Crystal & Space group & System & Theory & Result & experimental value \\
\hline
CoPS(1 0 0) surface & Pmn2$_{1}$ & 13.4 Å thick & HISS & calculated band gap 0.85 eV & bulk CoPS (pyrite-type derivative, tetragonal): band gap = 0.4 eV (298 K) \\
Fe2CoPt2Ni & P4mm & (110) surface, 5.6 Å film & HSE06 & net magnetic moment 1.71 μB per atom & - \\
Cs$_{4}$RhO$_{4}$ & C2/m & - & HSE06 & lattice constant a 10.49 Å; lattice constant b 6.721 Å; lattice constant c 6.812 Å; density 5.137 g/cm³; mean distance to the nearest neighbour 2.372 Å; β of the conventional cell 109.8 ° & - \\
Hf$_{3}$TaAl$_{2}$C$_{2}$ & P3m1 & neutral V$_{\mathrm{Hf}}$ (site 1 of 3), supercell size: 32 atoms, reference: pure elements & r2SCAN & formation energy 4.63 eV & - \\
Hf$_{2}$MnB$_{2}$ & P4/mbm & - & PBEsol & volume 12.1 Å³ per atom & - \\
AgCuF$_{3}$ & Pnma & - & SevenNet-l3i5 (machine-learned potential) & lowest optical phonon at the zone centre (negative if imaginary) 39.64 cm⁻¹ & - \\
Ag$_{3}$PS$_{4}$ & Pmn2$_{1}$ & Mo$_{\mathrm{P}}$, 1-in-4 replacement & M08-SO & calculated gap between filled and empty levels 3.729 eV; net spin moment of the cell 1 μB; largest spin moment on one atom 0.893 μB & - \\
HfZrAg & P4/nmm & Zn$_{\mathrm{Ag}}$, 1-in-8 replacement & r2SCAN & lattice constant a 3.148 Å; lattice constant c 12.56 Å; mean distance from the doped site to its 12 nearest neighbours 2.988 Å; change in volume per atom -0.621 % & - \\
TaNbW$_{2}$C$_{3}$ & R3m & - & r2SCAN+SOC & density of states within about 0.4 eV of the Fermi level 0.430 states/eV per atom & - \\
TaPt4Zn3 & P4/mmm & neutral Pt-on-Zn antisite (site 2 of 2), 32-atom cell, from the pure elements & PBEsol & formation energy 1.06 eV & - \\
YSc$_{2}$InN$_{4}$ & Cmmm & Ge$_{\mathrm{In}}$, 1-in-6 replacement & PET-OMat-S (machine-learned potential) & substitution energy 0.62 eV & - \\
BaPb$_{2}$C$_{2}$O$_{6}$F$_{2}$ & R$\bar{3}$m & ultrathin sheet, layer count 1 & HSE06 & calculated smallest direct gap 5.277 eV & - \\